NaCuZr2F11 (space group P-1) was studied in DFT (r2SCAN), where its average frequency weighted by the Na partial VDOS equals 189 cm-1, its average frequency weighted by the Cu partial VDOS equals 212 cm-1, its average frequency weighted by the Zr partial VDOS equals 249 cm-1 and its average frequency weighted by the F partial VDOS equals 288 cm-1.
Gd2Mo3O12 (gadolinium molybdate) (space group Pba2) was studied in DFT (r2SCAN), where its average frequency weighted by the Gd partial VDOS equals 130 cm-1, its average frequency weighted by the Mo partial VDOS equals 302 cm-1 and its average frequency weighted by the O partial VDOS equals 424 cm-1.
Within DFT (r2SCAN), Ba3Sc4O9 (space group R-3) is found to have an average frequency weighted by the Ba partial VDOS of 102 cm-1, an average frequency weighted by the Sc partial VDOS of 297 cm-1 and an average frequency weighted by the O partial VDOS of 366 cm-1.
Within DFT (r2SCAN), Li2O2 (dilithium peroxide) (space group C2/m) is found to have an average frequency weighted by the Li partial VDOS of 435 cm-1 and an average frequency weighted by the O partial VDOS of 392 cm-1.
Within DFT (r2SCAN), ScB4 (space group P4/mbm) is found to have an average frequency weighted by the Sc partial VDOS of 163 cm-1 and an average frequency weighted by the B partial VDOS of 686 cm-1.
AgSH (silver(I) hydrosulfide) (space group Aem2) was studied in r²SCAN+rVV10, where its average frequency weighted by the Ag partial VDOS equals 88 cm-1, its average frequency weighted by the H partial VDOS equals 1183 cm-1 and its average frequency weighted by the S partial VDOS equals 226 cm-1.
BaGeTeO6 (space group P-6c2) was studied in DFT (r2SCAN), where its average frequency weighted by the Ba partial VDOS equals 102 cm-1, its average frequency weighted by the Ge partial VDOS equals 278 cm-1, its average frequency weighted by the Te partial VDOS equals 259 cm-1 and its average frequency weighted by the O partial VDOS equals 473 cm-1.
Within r²SCAN+rVV10, Cu2ZnMnTe4 (space group I-42m) is found to have an average frequency weighted by the Cu partial VDOS of 138 cm-1, an average frequency weighted by the Zn partial VDOS of 134 cm-1, an average frequency weighted by the Mn partial VDOS of 170 cm-1 and an average frequency weighted by the Te partial VDOS of 106 cm-1.
Within DFT (r2SCAN), In2AlP3 (space group I-4m2) is found to have an average frequency weighted by the In partial VDOS of 124 cm-1, an average frequency weighted by the Al partial VDOS of 294 cm-1 and an average frequency weighted by the P partial VDOS of 295 cm-1.
RbAuS (space group Cmcm) was studied in r²SCAN+rVV10, where its average frequency weighted by the Rb partial VDOS equals 74 cm-1, its average frequency weighted by the Au partial VDOS equals 75 cm-1 and its average frequency weighted by the S partial VDOS equals 246 cm-1.
MnAlO3 (space group P-1) was studied in r²SCAN+U, where its average frequency weighted by the Mn partial VDOS equals 284 cm-1, its average frequency weighted by the Al partial VDOS equals 411 cm-1 and its average frequency weighted by the O partial VDOS equals 490 cm-1.
Ba2HfS4 (space group I4/mmm) was studied in r²SCAN+rVV10, where its average frequency weighted by the Ba partial VDOS equals 76 cm-1, its average frequency weighted by the Hf partial VDOS equals 121 cm-1 and its average frequency weighted by the S partial VDOS equals 207 cm-1.
fergusonite yttrium orthoniobate (space group C2/c) was studied in DFT (r2SCAN), where its average frequency weighted by the Y partial VDOS equals 185 cm-1, its average frequency weighted by the Nb partial VDOS equals 264 cm-1 and its average frequency weighted by the O partial VDOS equals 440 cm-1.
TbS2 (terbium disulfide) (space group P2_1/c) was studied in DFT (r2SCAN), where its average frequency weighted by the Tb partial VDOS equals 105 cm-1 and its average frequency weighted by the S partial VDOS equals 243 cm-1.
Within r²SCAN+U, VSF3 (space group P2_1/c) is found to have an average frequency weighted by the V partial VDOS of 289 cm-1, an average frequency weighted by the S partial VDOS of 255 cm-1 and an average frequency weighted by the F partial VDOS of 288 cm-1.
Within r²SCAN+rVV10, CsHgAsS3 (space group P21/c) is found to have an average frequency weighted by the Cs partial VDOS of 51 cm-1, an average frequency weighted by the Hg partial VDOS of 61 cm-1, an average frequency weighted by the As partial VDOS of 175 cm-1 and an average frequency weighted by the S partial VDOS of 218 cm-1.